{"formula": "geikielite (magnesium metatitanate)", "sg": "R-3, rhombohedral", "measured": "band gap = 3.7 eV (geikielite)", "xc": "r²SCAN+D3(BJ)", "calculated largest eigenvalue gap in the neighborhood of the Fermi level [eV]": 4.077, "calculated energy gap between occupied and unoccupied states [eV]": 4.077}
{"formula": "Ga3Al4PAs6", "sg": "Cm, monoclinic", "case": "Si-on-Ga substitution (Si_Ga) (next to 2 As and 2 P), 1 in 6", "xc": "LDA", "calculated largest eigenvalue gap in the neighborhood of the Fermi level [eV]": 0.844, "calculated energy gap between occupied and unoccupied states [eV]": 0.000}